Within GW (G0W0@r2SCAN), RbTaO3 in R3m (start: r²SCAN) is found to have a calculated band gap E_g of 4.24 eV.

Within HSE06, the calcium tin telluride CaSn₃Te₄ in I4̄3m is found to have a calculated band gap E_g of 1.13 eV.